Q: What does GGA-PBE give for PdCo3 (110) (space group Pmmm) (8.3 Å slab)?
A: The E_vac − E_F is 4.82 eV.